Calculated properties

RPBE//rev-vdW-DF2 predicts that the reaction Ti(CH3NCH2)(N(CH3)2)Cl2* → Ti(N(CH3)2)Cl2* + CH3NCH2* on Al-terminated Al3Ti(110) has an activation barrier from the adsorbed reactant of 0.29 eV. optB88-vdW//rev-vdW-DF2 predicts that the dissociation of adsorbed CHCCH into adsorbed CHCC and H on Mo/Si-terminated tetragonal MoSi₂(110) (remark: the same calculation in rev-vdW-DF2 missed its lab check; a much lower path may exist) has an activation barrier from the adsorbed reactant of 1.71 eV. RPBE//rev-vdW-DF2 predicts that the reaction Ti(NH)Br* → TiBr* + NH* on N/Ti-terminated TiN(100) (remark: the saddle has no imaginary mode on a rigid slab) has an activation barrier from the adsorbed reactant of 2.46 eV. optB88-vdW//rev-vdW-DF2 gives the reaction Sc(MeCp)3* → Sc(MeCp)2* + (MeCp)* on Al/Sc-terminated Al3Sc(111) (remark: the same calculation in rev-vdW-DF2 missed its lab check; only an estimate, as no saddle converged) an activation barrier from the adsorbed reactant of 0.84 eV and an energy of the transition state relative to the gas-phase reactant of -0.87 eV. rev-vdW-DF2 gives *CH₂CHCCH₂ → *CH₂CHCCH + *H over Mo(110) (remark: this method missed its lab check) an activation barrier from the adsorbed reactant of 0.28 eV. rev-vdW-DF2 gives the reaction SiIN(C(CH3)(NCH3))(CH3)* → SiN(C(CH3)(NCH3))(CH3)* + I* on Si-terminated MnP-type RhSi(011) (axes b < a < c) (remark: this method missed its lab check) an activation barrier from the adsorbed reactant of 0.28 eV. rev-vdW-DF2 predicts that CH₂CCCHCHCH* → CH₂CCCHCHC* + H* on Al/Ir-terminated IrAl(110) (remark: this method missed its lab check) has an activation barrier from the adsorbed reactant of 0.87 eV. RPBE//rev-vdW-DF2 predicts that N(CH₃)₂* → CH₃NCH₂* + H* on Co/Si-terminated CoSi(100) has an activation barrier from the adsorbed reactant of 0.93 eV. RPBE//rev-vdW-DF2 gives the reaction SiH2F* → SiHF* + H* on Si-terminated NiSi2(111) an activation barrier from the adsorbed reactant of 0.72 eV. RPBE//rev-vdW-DF2 predicts that the transfer of one hydrogen atom from adsorbed CH₂ to the Mo/N-terminated β-Mo₂N(001) surface to leave adsorbed CH has an activation barrier from the adsorbed reactant of 0.08 eV. RPBE//rev-vdW-DF2 predicts that the reaction Al(hfac)(CH3)2* → Al(hfac)(CH3)* + CH3* on Rh(111) (hfac: hexafluoroacetylacetonate) (remark: a bond is so stretched that an adsorbate may be little more than its pieces; the barrier may be far too high, as the path may not begin at the reactant's lowest pose; the path may not begin at the reactant's pose; the reactant is unbound in this method, so this means little) has an activation barrier from the adsorbed reactant of 0.29 eV. RPBE//rev-vdW-DF2 predicts that splitting of Ru(C₂H₅)Cl(CO)₃* into co-products RuCl(CO)₃* and C₂H₅* on the (0001) face of ruthenium (remark: a ligand is bound by another atom than usual; only an estimate, as no saddle converged) has an activation barrier from the adsorbed reactant of 1.45 eV. r2SCAN+rVV10//rev-vdW-DF2 gives the reaction Ni(tmeda)(C2H4)Cl* → Ni(tmeda)Cl* + C2H4* on Al/Ni-terminated NiAl(110) (tmeda: tetramethylethylenediamine) (remark: the same calculation in rev-vdW-DF2 missed its lab check; a bond is so stretched that an adsorbate may be little more than its pieces; only an estimate, as no saddle converged) an activation barrier from the adsorbed reactant of 0.20 eV. rev-vdW-DF2 gives SiF₃* → SiF₂* + F* on the Si-terminated Mo₃Si(110) surface (remark: this method missed its lab check) an activation barrier from the adsorbed reactant of 0.44 eV. r2SCAN+rVV10//rev-vdW-DF2 predicts that the reaction Al(CH3CH(CH2)CH3)2(CH3O)* → Al(CH3CH(CH2)CH3)(CH3O)* + CH3CH(CH2)CH3* on Al-terminated Al3Ta(110) (remark: the same calculation in rev-vdW-DF2 missed its lab check; a bond is so stretched that an adsorbate may be little more than its pieces; the path may not begin at the reactant's pose; the top lies below the separated reactants or products) has an activation barrier from the adsorbed reactant of 0.13 eV. rev-vdW-DF2 gives scission of surface-bound Rh(CH₂CHCH₂)(CO) into surface-bound Rh(CH₂CHCH₂) and CO on the Al/Rh termination of RhAl(110) (remark: this method missed its lab check) an activation barrier from the adsorbed reactant of 0.70 eV.